Relaxed structures from a DFT study of interstitial O in a stack of monoclinic HfO2(010) between Mo(110) electrodes

They can include metastable forms and reference structures, such as a clean host or a free molecule. Learned potentials proposed many of the starting structures, and made any amorphous part.

A periodic cell (Hf56Mo75O113), relaxed in r2SCAN:
244
Lattice="10.59 0 0 -1.6816 10.0883 0 0.6864 0.2743 29.7696" pbc="T T T"
Mo 1.246 3.598 0.021
Mo 6.83 7.626 0.009
Mo 1.714 8.904 0.05
Mo 9.022 0.208 0.149
Mo 9.159 2.902 0.056
Mo 1.425 6.317 0.094
Mo 6.699 5.019 0.157
Mo 4.984 0.591 2.117
Mo 5.191 3.269 2.136
Mo 2.758 5.299 2.129
Mo 3.045 7.99 2.134
Mo 7.635 1.241 2.158
Mo -0.183 1.921 2.224
Mo 2.485 2.601 2.173
Mo 7.941 3.963 2.173
Mo -0.007 4.607 2.186
Mo 5.426 5.947 2.167
Mo 8.184 6.681 2.189
Mo 0.278 7.269 2.177
Mo 5.729 8.655 2.154
Mo 8.464 9.343 2.192
Mo 0.566 9.995 2.158
Mo 3.735 1.59 4.339
Mo 3.984 4.285 4.342
Mo 1.796 8.984 4.333
Mo 8.885 0.243 4.402
Mo 1.017 0.918 4.373
Mo 6.443 2.272 4.359
Mo 9.134 2.938 4.391
Mo 1.274 3.611 4.358
Mo 6.69 4.968 4.385
Mo 9.4 5.624 4.411
Mo 1.518 6.283 4.356
Mo 4.244 6.977 4.356
Mo 6.957 7.644 4.363
Mo -0.933 8.319 4.416
Mo 4.5 9.664 4.38
Mo 2.561 2.613 6.524
Mo 2.741 5.289 6.528
Mo 2.989 7.962 6.513
Mo 4.977 0.56 6.55
Mo 7.682 1.265 6.58
Mo 10.378 1.918 6.592
Mo 5.232 3.276 6.559
Mo 7.928 3.948 6.634
Mo 0.039 4.616 6.579
Mo 5.491 5.987 6.572
Mo 0.308 7.334 6.58
Mo 5.715 8.653 6.623
Mo 8.41 9.308 6.613
Mo 0.578 10.015 6.567
Mo 8.141 6.624 6.685
Mo 1.097 0.889 8.556
Mo 4.066 7.045 8.625
Mo 6.377 2.248 8.679
Mo 9.215 2.869 8.746
Mo 1.4 3.565 8.665
Mo 4.011 4.379 8.698
Mo 9.504 5.624 8.73
Mo 1.808 9.006 8.694
Mo 8.802 0.2 8.798
Mo 3.831 1.651 8.815
Mo 1.452 6.223 8.786
Mo -0.918 8.305 8.811
Mo 4.56 9.711 8.772
Mo 6.418 5.034 8.916
Mo 7.035 7.651 8.926
O 3.499 8.532 10.251
O 6.829 3.489 10.379
O 9.395 4.235 10.378
O 0.526 9.115 10.412
O 9.103 1.464 10.525
O 1.528 3.544 10.651
O 6.719 6.274 10.684
O 3.555 1.479 10.821
O 1.493 6.371 10.886
Hf 5.012 7.406 11.267
Hf 5.23 2.556 11.394
Hf -0.196 7.332 11.365
Hf -0.05 2.675 11.469
Hf 7.888 4.784 11.738
Hf 2.609 4.858 11.74
Hf 2.058 9.78 11.768
Hf 7.434 9.887 11.802
O 0.234 0.836 12.342
O 5.511 0.769 12.302
O 4.424 5.859 12.354
O 9.653 5.85 12.479
O 5.991 8.531 12.673
O 3.937 3.45 12.827
O 9.21 3.421 12.897
O 6.571 3.487 12.862
O 0.695 8.463 12.878
O 8.603 8.501 12.861
O 1.263 3.477 13
O 3.314 8.454 12.952
O 8.101 0.849 13.229
O 2.852 0.792 13.316
O 7.133 5.886 13.305
O 1.906 5.851 13.4
Hf 5.372 4.869 13.931
Hf -0.592 9.847 13.918
Hf 4.669 9.839 13.884
Hf 0.093 4.878 14.005
Hf 2.702 2.569 14.348
Hf 7.273 7.619 14.341
Hf 7.987 2.57 14.373
Hf 1.99 7.631 14.399
O 5.412 6.64 14.95
O 0.983 1.51 14.992
O 6.25 1.515 14.956
O 0.155 6.622 15.032
O 4.13 3.966 15.373
O 9.426 3.962 15.41
O 3.383 9.03 15.432
O 6.034 9.015 15.418
O 8.674 9.009 15.391
O 6.77 3.975 15.489
O 0.725 9.022 15.497
O 1.482 3.967 15.553
O 8.919 1.539 15.867
O 3.617 1.56 15.907
O 2.809 6.59 15.937
O 8.092 6.582 15.87
Hf 0.099 2.574 16.522
Hf 5.379 2.575 16.505
Hf -0.723 7.636 16.541
Hf 4.577 7.621 16.524
Hf 7.285 9.877 16.931
Hf 2.809 4.824 16.967
Hf 8.096 4.83 16.952
Hf 1.995 9.889 16.956
O 5.438 0.838 17.585
O 10.722 0.822 17.578
O 4.607 5.857 17.57
O 9.866 5.868 17.589
O 1.389 3.431 18.02
O 6.686 3.439 17.985
O 0.567 8.49 17.999
O 5.861 8.496 17.966
O 4.044 3.444 18.071
O 9.333 3.437 18.051
O 3.216 8.492 18.087
O 8.497 8.486 18.059
O 2.794 0.824 18.488
O 8.076 0.82 18.458
O 1.947 5.869 18.488
O 7.229 5.873 18.47
Hf 0.173 4.84 19.105
Hf 5.47 4.835 19.106
Hf -0.66 9.885 19.104
Hf 4.632 9.879 19.104
Hf 2.756 2.581 19.547
Hf 8.056 2.574 19.524
Hf 1.919 7.625 19.547
Hf 7.209 7.621 19.532
O 1.002 1.545 20.162
O 6.293 1.54 20.175
O 0.15 6.598 20.162
O 5.435 6.595 20.164
O 4.188 3.975 20.588
O 6.836 3.972 20.649
O 9.476 3.974 20.55
O 3.342 9.017 20.587
O 8.635 9.009 20.55
O 1.542 3.981 20.667
O 0.692 9.017 20.662
O 5.985 9.006 20.658
O 8.953 1.54 21.031
O 3.638 1.56 21.087
O 2.792 6.591 21.089
O 8.085 6.585 21.055
Hf 0.128 2.598 21.683
Hf 5.425 2.588 21.692
Hf 4.56 7.613 21.71
Hf 9.849 7.631 21.686
Hf 2.851 4.841 22.146
Hf 8.127 4.832 22.117
Hf 1.984 9.878 22.122
Hf 7.274 9.88 22.097
O 10.742 0.815 22.706
O 9.908 5.854 22.712
O 5.44 0.836 22.753
O 4.632 5.856 22.763
O 6.737 3.439 23.154
O 9.37 3.419 23.16
O 1.455 3.468 23.16
O 0.531 8.51 23.165
O 5.817 8.485 23.192
O 8.467 8.472 23.195
O 4.099 3.454 23.281
O 3.179 8.49 23.258
O 8.083 0.787 23.63
O 2.867 0.783 23.71
O 2.008 5.886 23.713
O 7.276 5.87 23.697
Hf 5.522 4.826 24.316
Hf 0.198 4.872 24.251
Hf -0.723 9.9 24.263
Hf 4.577 9.899 24.281
Hf 2.837 2.563 24.704
Hf 8.154 2.552 24.674
Hf 1.835 7.659 24.725
Hf 7.167 7.654 24.704
O 1.065 1.602 25.184
O 0.074 6.645 25.254
O 6.399 1.501 25.374
O 5.39 6.593 25.369
O 9.512 4.001 25.588
O 8.503 9.069 25.661
O 6.923 3.887 25.805
O 4.3 4.033 25.848
O 3.21 9.069 25.789
O 1.607 3.934 25.916
O 0.546 8.982 25.884
O 5.858 8.988 25.9
O 9.241 1.49 26.095
O 3.874 1.677 26.254
O 7.979 6.687 26.324
O 2.674 6.66 26.35
Hf 4.431 7.674 26.819
Hf 0.333 2.558 26.906
Hf 9.726 7.684 26.879
Hf 5.682 2.555 27.006
Hf 8.279 4.835 27.171
Hf 2.958 4.856 27.204
Hf 7.006 10.049 27.216
Hf 1.573 10.133 27.232
O 1.521 1.034 27.608
O 10.043 5.819 27.623
O 7.225 1.331 27.909
O 9.323 3.258 27.934
O 4.537 6 28.058
O 6.624 4.116 28.311
O 8.544 9.071 28.304
O 4.981 0.355 28.371
Mo 5.065 9.995 29.547
Mo 1.728 1.287 29.631
Mo 4.62 4.48 29.638
Mo 10.093 6.02 29.608
Mo 7.213 2.491 29.742
Mo 5.018 7.299 29.704
Mo -0.253 8.576 29.688
Mo 4.366 1.887 29.761

A periodic cell (Hf56Mo75O113), relaxed in HSE06:
244
Lattice="10.59 0 0 -1.6816 10.0883 0 0.6864 0.2743 29.7696" pbc="T T T"
Mo 3.692 1.614 0.012
Mo 6.856 7.628 0.037
Mo 9.174 2.878 0.063
Mo 1.258 3.574 0.072
Mo 1.429 6.315 0.136
Mo 1.722 8.892 0.086
Mo 9.049 0.2 0.17
Mo 6.72 5.01 0.183
Mo 5.012 0.573 2.123
Mo 5.212 3.249 2.137
Mo 2.779 5.282 2.143
Mo 3.076 7.972 2.135
Mo 7.652 1.227 2.154
Mo -0.159 1.901 2.236
Mo 2.514 2.577 2.174
Mo 7.973 3.95 2.167
Mo 0.02 4.582 2.192
Mo 5.447 5.926 2.164
Mo 8.215 6.67 2.196
Mo 0.301 7.242 2.187
Mo 5.761 8.642 2.163
Mo 8.486 9.334 2.197
Mo 0.588 9.975 2.163
Mo 3.761 1.569 4.333
Mo 4.01 4.259 4.327
Mo 1.552 6.26 4.348
Mo 4.274 6.957 4.344
Mo 6.983 7.625 4.341
Mo 1.826 8.964 4.319
Mo 8.919 0.223 4.403
Mo 1.054 0.902 4.363
Mo 6.48 2.255 4.351
Mo 9.156 2.913 4.382
Mo 1.303 3.591 4.355
Mo 6.72 4.95 4.374
Mo 9.427 5.6 4.401
Mo -0.901 8.302 4.418
Mo 4.531 9.645 4.373
Mo 5.022 0.537 6.521
Mo 2.597 2.595 6.518
Mo 5.264 3.246 6.54
Mo 2.777 5.265 6.499
Mo 5.527 5.953 6.528
Mo 3.026 7.944 6.49
Mo 7.711 1.242 6.566
Mo 10.419 1.894 6.583
Mo 7.968 3.914 6.613
Mo 0.076 4.59 6.554
Mo 0.347 7.316 6.559
Mo 5.752 8.629 6.594
Mo 8.444 9.289 6.584
Mo 0.618 9.997 6.559
Mo 8.183 6.593 6.667
Mo 1.135 0.86 8.513
Mo 1.434 3.557 8.649
Mo 4.057 4.376 8.648
Mo 4.112 7.008 8.569
Mo 8.846 0.174 8.747
Mo 6.388 2.228 8.652
Mo 9.256 2.854 8.708
Mo 9.547 5.608 8.686
Mo 1.502 6.18 8.711
Mo 1.879 8.997 8.685
Mo 4.592 9.668 8.722
Mo 3.875 1.603 8.788
Mo 7.063 7.624 8.835
Mo -0.837 8.26 8.758
Mo 6.437 4.995 8.883
O 3.596 8.43 10.161
O 6.853 3.483 10.347
O 9.396 4.229 10.341
O 0.593 9.072 10.388
O 9.137 1.457 10.47
O 1.526 3.521 10.628
O 6.785 6.244 10.608
O 3.555 1.519 10.782
O 1.588 6.332 10.802
Hf 5.108 7.343 11.175
Hf -0.063 7.265 11.3
Hf 5.24 2.58 11.353
Hf -0.065 2.684 11.448
Hf 2.621 4.825 11.73
Hf 7.904 4.792 11.723
Hf 1.991 9.853 11.798
Hf 7.375 9.916 11.799
O 5.461 0.811 12.307
O 0.182 0.858 12.346
O 4.408 5.885 12.337
O 9.652 5.872 12.447
O 5.904 8.55 12.639
O 3.935 3.463 12.828
O 6.566 3.517 12.838
O 9.203 3.442 12.888
O 0.599 8.483 12.869
O 8.481 8.583 12.928
O 1.256 3.5 12.984
O 3.189 8.552 12.976
O 8.043 0.877 13.204
O 2.777 0.825 13.297
O 1.847 5.892 13.34
O 7.096 5.922 13.259
Hf 5.359 4.885 13.915
Hf -0.661 9.859 13.922
Hf 4.616 9.855 13.868
Hf 0.076 4.895 13.993
Hf 7.226 7.635 14.347
Hf 2.674 2.589 14.355
Hf 7.962 2.581 14.368
Hf 1.936 7.653 14.394
O 0.961 1.528 15.003
O 6.235 1.529 14.961
O 0.13 6.623 15.042
O 5.392 6.64 14.958
O 4.111 3.977 15.37
O 9.405 3.97 15.406
O 3.353 9.036 15.446
O 5.998 9.026 15.411
O 8.644 9.019 15.427
O 1.461 3.979 15.544
O 6.751 3.983 15.478
O 0.69 9.032 15.494
O 8.902 1.548 15.857
O 3.604 1.567 15.892
O 2.791 6.597 15.911
O 8.075 6.589 15.859
Hf 0.07 2.586 16.526
Hf 5.353 2.586 16.504
Hf -0.754 7.644 16.548
Hf 4.544 7.634 16.522
Hf 7.258 9.89 16.934
Hf 2.787 4.845 16.966
Hf 8.074 4.845 16.951
Hf 1.97 9.902 16.956
O 10.679 0.843 17.598
O 5.398 0.857 17.6
O 4.562 5.878 17.589
O 9.825 5.884 17.608
O 1.364 3.453 18.02
O 6.66 3.46 17.985
O 0.539 8.509 18.004
O 5.833 8.515 17.967
O 4.018 3.465 18.072
O 9.306 3.457 18.055
O 3.188 8.512 18.092
O 8.47 8.505 18.072
O 2.755 0.842 18.479
O 8.038 0.837 18.456
O 1.908 5.889 18.478
O 7.191 5.889 18.462
Hf 5.449 4.849 19.11
Hf 0.152 4.854 19.112
Hf -0.682 9.901 19.111
Hf 4.611 9.894 19.109
Hf 8.036 2.582 19.532
Hf 7.189 7.628 19.541
Hf 2.737 2.59 19.553
Hf 1.898 7.634 19.556
O 6.287 1.547 20.194
O 0.998 1.553 20.182
O 0.146 6.603 20.185
O 5.431 6.599 20.185
O 4.175 3.977 20.597
O 9.463 3.976 20.561
O 3.33 9.019 20.597
O 8.622 9.012 20.565
O 1.528 3.984 20.676
O 6.821 3.975 20.657
O 0.678 9.021 20.672
O 5.971 9.01 20.666
O 8.95 1.547 21.031
O 3.638 1.564 21.083
O 2.791 6.596 21.087
O 8.083 6.59 21.054
Hf 0.111 2.604 21.697
Hf 5.41 2.595 21.705
Hf 4.545 7.622 21.723
Hf 9.834 7.639 21.7
Hf 8.113 4.842 22.128
Hf 1.973 9.89 22.133
Hf 7.263 9.892 22.108
Hf 2.838 4.851 22.157
O 10.718 0.828 22.731
O 9.881 5.868 22.74
O 5.417 0.85 22.779
O 4.606 5.868 22.787
O 9.355 3.436 23.173
O 1.44 3.484 23.178
O 6.723 3.454 23.171
O 0.52 8.522 23.181
O 5.805 8.501 23.207
O 8.455 8.489 23.211
O 4.083 3.469 23.296
O 3.167 8.507 23.27
O 8.067 0.8 23.638
O 2.841 0.797 23.71
O 1.983 5.899 23.712
O 7.251 5.883 23.698
Hf 5.513 4.837 24.33
Hf 0.187 4.883 24.266
Hf -0.729 9.909 24.28
Hf 4.574 9.91 24.299
Hf 2.832 2.565 24.726
Hf 8.152 2.557 24.696
Hf 1.834 7.664 24.744
Hf 7.161 7.66 24.723
O 1.067 1.604 25.21
O 0.087 6.65 25.286
O 6.415 1.505 25.402
O 5.401 6.596 25.396
O 9.516 3.995 25.609
O 8.507 9.062 25.685
O 6.924 3.889 25.831
O 3.219 9.056 25.807
O 4.301 4.029 25.87
O 0.552 8.991 25.905
O 5.86 8.989 25.924
O 1.618 3.924 25.951
O 9.239 1.489 26.122
O 3.896 1.661 26.254
O 2.703 6.643 26.344
O 7.997 6.679 26.32
Hf 4.436 7.668 26.846
Hf 0.332 2.551 26.932
Hf 9.728 7.684 26.896
Hf 5.684 2.565 27.026
Hf 8.28 4.84 27.2
Hf 2.964 4.857 27.238
Hf 1.586 10.138 27.259
Hf 6.999 10.054 27.251
O 1.546 1.043 27.632
O 10.037 5.819 27.647
O 7.21 1.321 27.943
O 9.33 3.268 27.958
O 4.537 5.998 28.091
O 8.553 9.094 28.344
O 4.987 0.321 28.422
O 6.626 4.114 28.352
Mo 1.744 1.278 29.643
Mo 4.658 4.467 29.648
Mo 10.112 6.035 29.611
Mo 5.055 9.99 29.568
Mo 5.042 7.288 29.743
Mo -0.249 8.553 29.695
Mo 7.232 2.48 29.757

A periodic cell (Hf56Mo75O112), relaxed in HSE06:
243
Lattice="10.59 0 0 -1.6816 10.0883 0 0.6864 0.2743 29.7696" pbc="T T T"
Mo 3.691 1.613 0.011
Mo 6.855 7.627 0.036
Mo 9.172 2.877 0.062
Mo 1.257 3.573 0.072
Mo 1.429 6.315 0.136
Mo 1.72 8.891 0.088
Mo 9.048 0.2 0.17
Mo 6.72 5.01 0.182
Mo 5.01 0.573 2.124
Mo 5.21 3.249 2.137
Mo 2.777 5.283 2.143
Mo 3.074 7.972 2.136
Mo 7.65 1.227 2.154
Mo -0.161 1.901 2.236
Mo 2.513 2.577 2.174
Mo 7.971 3.949 2.166
Mo 0.018 4.581 2.192
Mo 5.445 5.926 2.164
Mo 8.213 6.67 2.196
Mo 0.298 7.241 2.188
Mo 5.759 8.642 2.163
Mo 8.484 9.334 2.197
Mo 0.586 9.975 2.163
Mo 3.759 1.569 4.334
Mo 4.007 4.259 4.327
Mo 1.551 6.261 4.348
Mo 4.273 6.957 4.344
Mo 6.981 7.625 4.341
Mo 1.824 8.963 4.319
Mo 8.916 0.224 4.403
Mo 1.051 0.903 4.364
Mo 6.478 2.255 4.351
Mo 9.154 2.913 4.382
Mo 1.301 3.591 4.356
Mo 6.718 4.95 4.374
Mo 9.425 5.6 4.401
Mo -0.902 8.302 4.418
Mo 4.529 9.645 4.373
Mo 5.019 0.537 6.522
Mo 2.594 2.595 6.519
Mo 5.262 3.246 6.541
Mo 2.775 5.265 6.499
Mo 5.525 5.952 6.528
Mo 3.024 7.944 6.491
Mo 7.708 1.242 6.567
Mo 10.416 1.895 6.583
Mo 7.965 3.914 6.614
Mo 0.073 4.591 6.554
Mo 0.345 7.316 6.561
Mo 5.75 8.629 6.594
Mo 8.442 9.29 6.584
Mo 0.616 9.996 6.56
Mo 8.182 6.594 6.667
Mo 1.131 0.859 8.511
Mo 1.434 3.561 8.65
Mo 4.11 7.008 8.568
Mo 8.845 0.171 8.749
Mo 6.384 2.225 8.655
Mo 9.255 2.855 8.706
Mo 4.054 4.378 8.65
Mo 9.545 5.606 8.688
Mo 1.499 6.18 8.715
Mo 1.876 8.997 8.689
Mo 4.593 9.669 8.724
Mo 3.873 1.604 8.788
Mo 7.061 7.623 8.831
Mo -0.836 8.261 8.759
Mo 6.436 4.993 8.88
O 3.601 8.424 10.158
O 6.85 3.483 10.348
O 9.395 4.226 10.344
O 0.587 9.078 10.396
O 9.162 1.446 10.465
O 1.525 3.515 10.629
O 6.785 6.246 10.604
O 3.546 1.517 10.785
O 1.582 6.333 10.805
Hf 5.108 7.341 11.172
Hf -0.066 7.271 11.303
Hf 5.232 2.583 11.355
Hf -0.067 2.687 11.453
Hf 2.618 4.823 11.73
Hf 7.898 4.793 11.72
Hf 1.964 9.866 11.823
Hf 7.367 9.916 11.808
O 5.424 0.826 12.341
O 4.402 5.894 12.342
O 10.74 0.878 12.404
O 9.647 5.876 12.451
O 5.891 8.552 12.642
O 3.931 3.469 12.818
O 6.562 3.517 12.84
O 9.195 3.45 12.884
O 0.583 8.494 12.88
O 8.467 8.582 12.927
O 1.249 3.504 12.983
O 3.172 8.559 12.979
O 8.018 0.884 13.189
O 2.73 0.835 13.322
O 1.842 5.89 13.344
O 7.088 5.924 13.255
Hf 5.354 4.885 13.913
Hf -0.67 9.866 13.943
Hf 4.609 9.856 13.871
Hf 0.068 4.891 13.984
Hf 7.223 7.631 14.346
Hf 2.667 2.586 14.365
Hf 7.971 2.581 14.366
Hf 1.931 7.648 14.398
O 6.257 1.522 14.983
O 5.394 6.64 14.963
O 0.137 6.611 15.053
O 4.121 3.99 15.382
O 9.416 3.966 15.408
O 3.35 9.034 15.448
O 6.002 9.028 15.413
O 8.649 9.027 15.429
O 1.466 3.925 15.545
O 6.763 3.98 15.476
O 0.684 9.031 15.496
O 8.969 1.529 15.813
O 3.602 1.571 15.886
O 2.792 6.589 15.909
O 8.082 6.592 15.855
Hf 0.1 2.564 16.497
Hf 5.359 2.592 16.503
Hf -0.751 7.643 16.549
Hf 4.541 7.633 16.524
Hf 7.266 9.886 16.928
Hf 2.793 4.839 16.968
Hf 8.083 4.843 16.952
Hf 1.963 9.909 16.955
O 10.715 0.834 17.563
O 5.393 0.861 17.6
O 4.556 5.882 17.597
O 9.825 5.889 17.612
O 1.368 3.453 18.018
O 6.662 3.462 17.983
O 0.539 8.509 18.004
O 5.833 8.516 17.966
O 4.021 3.464 18.074
O 9.306 3.461 18.058
O 3.185 8.516 18.089
O 8.469 8.511 18.069
O 8.046 0.846 18.436
O 2.764 0.84 18.489
O 1.908 5.888 18.474
O 7.189 5.893 18.456
Hf 0.154 4.848 19.108
Hf 5.453 4.851 19.11
Hf -0.676 9.9 19.112
Hf 4.612 9.897 19.102
Hf 8.041 2.585 19.53
Hf 7.19 7.628 19.541
Hf 2.739 2.591 19.553
Hf 1.9 7.632 19.554
O 6.292 1.547 20.189
O 0.994 1.555 20.174
O 0.15 6.601 20.184
O 5.436 6.6 20.187
O 4.179 3.977 20.597
O 9.467 3.976 20.563
O 3.333 9.02 20.593
O 8.625 9.011 20.562
O 1.531 3.983 20.676
O 6.825 3.976 20.655
O 0.68 9.022 20.669
O 5.974 9.013 20.663
O 8.953 1.545 21.027
O 3.639 1.566 21.085
O 2.795 6.596 21.084
O 8.087 6.589 21.051
Hf 0.114 2.605 21.697
Hf 5.413 2.594 21.703
Hf 4.547 7.623 21.721
Hf 9.837 7.637 21.698
Hf 8.117 4.842 22.126
Hf 1.977 9.89 22.131
Hf 7.266 9.892 22.106
Hf 2.841 4.852 22.157
O 10.723 0.828 22.727
O 9.883 5.868 22.74
O 5.422 0.849 22.776
O 4.608 5.87 22.787
O 9.359 3.434 23.172
O 1.443 3.483 23.178
O 6.726 3.454 23.168
O 0.524 8.522 23.179
O 5.808 8.501 23.205
O 8.458 8.489 23.209
O 4.087 3.469 23.294
O 3.17 8.508 23.268
O 8.071 0.8 23.637
O 2.846 0.795 23.71
O 1.985 5.899 23.711
O 7.254 5.883 23.696
Hf 5.516 4.837 24.327
Hf 0.19 4.882 24.266
Hf -0.726 9.908 24.278
Hf 4.577 9.91 24.297
Hf 2.834 2.565 24.724
Hf 8.154 2.556 24.695
Hf 1.837 7.664 24.743
Hf 7.164 7.66 24.722
O 1.069 1.603 25.208
O 0.09 6.65 25.286
O 6.417 1.506 25.4
O 5.404 6.596 25.395
O 9.518 3.995 25.608
O 8.51 9.062 25.684
O 6.927 3.89 25.829
O 3.222 9.055 25.805
O 1.62 3.923 25.949
O 4.303 4.029 25.869
O 0.554 8.991 25.904
O 5.863 8.989 25.922
O 9.241 1.489 26.121
O 3.899 1.661 26.254
O 2.706 6.643 26.342
O 8 6.679 26.319
Hf 4.439 7.667 26.844
Hf 0.335 2.55 26.93
Hf 9.73 7.684 26.896
Hf 5.687 2.567 27.024
Hf 8.282 4.839 27.199
Hf 2.967 4.856 27.236
Hf 1.587 10.138 27.259
Hf 7 10.055 27.251
O 1.546 1.042 27.631
O 10.039 5.82 27.647
O 7.209 1.32 27.942
O 9.333 3.268 27.957
O 4.538 5.998 28.09
O 8.552 9.092 28.344
O 4.986 0.317 28.424
O 6.629 4.113 28.35
Mo 1.744 1.279 29.642
Mo 4.656 4.467 29.648
Mo 10.11 6.035 29.611
Mo 5.054 9.99 29.568
Mo 5.04 7.288 29.743
Mo -0.251 8.553 29.696
Mo 7.228 2.48 29.759
